First-principles data

r2SCAN+rVV10 run on vitreous La2O3, reaction La-O + NH3 → La-NH2 + H-O of one molecule with one La-O bond, at one 2.36 Å bond picked as typical, with the attacked La bonded to 6 O, and the leaving O to 4 La at angles of 100°, 120° and 133° to the bond, in the product (remark: a learned potential made the glass; other bonds change too; the attacked bond doesn't fully break) finished: d(La–O) between the attacked and leaving atoms = 2.70 angstrom, distance between the attacked La and the N of the molecule = 2.67 angstrom, d(N_molecule–H_transferred) = 3.01 angstrom, interatomic distance between the departing O and the migrating H = 1.00 angstrom